DFT results

We ran r²SCAN+U on a (101)-oriented tetragonal Mn3Ta2O8 surface (No. 88) and found that its surface energy is 1.19 J/m2. We ran G0W0@r²SCAN on triclinic Sn(C2H6)(HF)2F2·2H2O (No. 1) (gap: G0W0) and found that its calculated least direct gap by G0W0, before the exciton is 8.35 eV. We ran r2SCAN meta-GGA on a (100)-oriented tetragonal AlAsO4 surface (No. 82) and found that its ionization energy is 8.75 eV. When MnNiAs (P4/nmm) is calculated with DFT (PBEsol), the largest spin polarisation along any direction of a current that phonons alone scatter is 0.00 %, the size of the mean spin polarisation of a current that phonons alone scatter is 0.00 % and the phonon-limited resistivity at 300 K along the best direction is 41.49 μΩ cm. When hexagonal HfBeC (No. 194) is calculated with r2SCAN meta-GGA, the calculated band gap is 0.00 eV. We ran Boltzmann equation in r²SCAN, with As's mass set to 209 on tetragonal BaHg2As2 (No. 141) (temperature: 300, mass of: As, mass: 209.0) and found that its mean lattice thermal conductivity at 300 K by the Boltzmann equation in r2SCAN, with one element's mass changed is 1.50 W/(m K), its lattice thermal conductivity in its best direction at 300 K by the Boltzmann equation in r2SCAN, with one element's mass changed is 1.84 W/(m K), its lattice thermal conductivity in its worst direction at 300 K by the Boltzmann equation in r2SCAN, with one element's mass changed is 0.82 W/(m K), its ratio of the best direction's lattice thermal conductivity to the worst's at 300 K by the Boltzmann equation in r2SCAN, with one element's mass changed is 2.24, its mean lattice thermal conductivity with one isotope of each element at 300 K by the Boltzmann equation in r2SCAN, with one element's mass changed is 1.51 W/(m K) and its mean width of the phonons, as a share of their frequency, at 300 K by the Boltzmann equation in r2SCAN, with one element's mass changed is 2.35 %. When W3Ge (Pm-3n) is calculated with r2SCAN meta-GGA, the volume is 15.3 Å³/atom. We ran r²SCAN+rVV10 on a (0001)-oriented trigonal ZnPdO3 surface (No. 163) and found that its ionization energy is 6.65 eV. When monoclinic BaLa3LuSi3O13 (No. 4) is calculated with r2SCAN meta-GGA, the density is 5.82 g/cm³, the energy above competing phases is 18 meV/atom and the cohesive energy is 6.81 eV/atom. When monoclinic Sr3W2O9 (No. 15) is calculated with r²SCANh, the formation energy is -2.90 eV/atom. When Ba4P2O (Cmce) is calculated with r2SCAN meta-GGA, the formation energy is -1.69 eV/atom. We ran r2SCAN meta-GGA on cubic AgSe (No. 216) and found that its net magnetic moment is 0.00 μB/atom. We ran r²SCANh on monoclinic SrCN2 (No. 12) (remark: without LO-TO splitting) and found that its highest zone-center phonon frequency is 2086 cm-1. We ran r2SCAN meta-GGA on orthorhombic SnIF (No. 31) and found that its volume is 28.6 Å³/atom. When a (112)-oriented tetragonal ZnAl2GeN4 surface (No. 82) is calculated with r2SCAN meta-GGA (remark: may be polar), the surface energy is 2.84 J/m2. When Ba16CuZn3Ga4N16 (P-1) is calculated with r2SCAN meta-GGA, the field gradient Vzz at Ga is -22.94 10²¹ V/m², the asymmetry η of the gradient at Ga is 0.33, the quadrupole resonance frequency of ⁶⁹Ga is 48.25 MHz and the quadrupole coupling of ⁶⁹Ga is 94.85 MHz. When tetragonal K5Li2Te2 (No. 129) (compare: mixture) is calculated with DFT-LDA, the volume in LDA is 39.42 Å³ per atom and the formation energy in LDA is -0.735 eV per atom. We ran r2SCAN meta-GGA on tetragonal PrPd4Te2 (No. 136) and found that its formation energy is -0.76 eV/atom. When orthorhombic GdAl(BO3)2 (No. 72) is calculated with r2SCAN meta-GGA (remark: the magnetic order is undecided), the net magnetic moment is 0.00 μB/atom. When triclinic V7SbO20 (No. 1) is calculated with r²SCAN, of the electrons alone, at long wavelengths, the birefringence is 0.311 and the refractive index is 2.362. We ran r2SCAN meta-GGA on trigonal Sr2Ge3O8 (No. 147) and found that its net magnetic moment is 0.00 μB/atom. When a (221)-oriented cubic Ta3Ir4In2Sb3 surface (No. 215) is calculated with r²SCAN+rVV10 (remark: may be polar), the surface energy is 2.04 J/m2. When tetragonal V2O5 (No. 85) is calculated with r2SCAN meta-GGA, the bulk modulus is 31 GPa. As measured, V2O5 (Pmmn) has a bulk modulus of 50 GPa. We ran HSE06 hybrid DFT on tetragonal ZrSb4O8 (No. 117) and found that its calculated band gap is 3.80 eV. When InGaN2 (I-42d) is calculated with Meep, on r²SCAN with the gap of HSE06, the wire-grid extinction ratio at 248 nm is 12.8 dB and the wire-grid transmittance at 248 nm is 64 %. When orthorhombic Sr3LaTi4N8 (No. 25) is calculated with r2SCAN meta-GGA, the net magnetic moment is 0.00 μB/atom. When monoclinic RuAs4 (No. 15) is calculated with HSE06 hybrid DFT, the calculated least direct gap is 1.27 eV. We ran r²SCAN+rVV10 on a (201)-oriented orthorhombic CTe2 surface (No. 64) and found that its surface energy is 0.15 J/m2. When monoclinic Pb6ZrO8 (No. 14) is calculated with SCAN, the formation energy is -1.61 eV/atom. When rhombohedral Dy6ReO12 (No. 148) is calculated with r2SCAN meta-GGA, the density is 8.81 g/cm³ and the energy above competing phases is -16 meV/atom. We ran r²SCAN+U on a (201)-oriented orthorhombic Cs2NiO4 surface (No. 62) (spin-paired calculation) and found that its surface energy is 0.58 J/m2. When chalcopyrite-type LiPN2 is calculated with HSE06 hybrid DFT, the calculated band gap is 5.14 eV.